DFT results

Within DD-r2SCAN, Te_O in monoclinic HfO2 (O site surrounded by 3 Hf atoms averaging 2.08 Å away, m_tot(q = +2) = 0 μB, m_tot(q = +1) = 1 μB) (remark: it has rearranged away from the named sites; a lower electronic state was found; one charge is never the lowest (negative U); such values missed their lab check) is found to have an E_em for electron capture at q = +2 (vertical, if radiative) of 1.27 eV and a vertical optical transition energy for electron ionization at q = +1 of 4.84 eV.